Computed values

O at a vacancy of W near W on Si's site in W5Si3 (I4/mcm) (replacing one 8h Si atom) was studied in r2SCAN, where its off-site displacement of O relative to the nearest W site of the defect-free lattice equals 1.29 Å.